Formula & Symmetry & System & Functional & Result \\
\hline
NiPt2Ti3 & R3m & - & PET-OMat-S (machine-learned potential) & C11 136.3 GPa; C12 149.1 GPa; C13 114.6 GPa; C33 159.9 GPa; C44 6.34 GPa \\
InB6N4As3 & Imm2 & -2.4% biaxial strain in the (010) plane & PBEsol & cell volume per atom 9.8 Å^3/atom \\